1. tetragonal CuMg₂Zr [P4/mmm]: LAK (remark: doubtful: it includes the strain energy of another functional's geometry) energy relative to the I4/mmm structure 91.11 meV/atom
2. hexagonal SnTe [P6₃/mmc]: hybrid DFT (HSE06) (remark: doubtful: it includes the strain energy of another functional's geometry) energy relative to the I4/mmm structure 2.87 meV/atom
3. rhombohedral Ni₃Ti [R-3m]: OFR2 (remark: doubtful: it includes the strain energy of another functional's geometry) energy relative to the I4/mmm structure -59.71 meV/atom
4. cubic SeSn [F-43m]: TM energy relative to the I4/mmm structure 354.3 meV/atom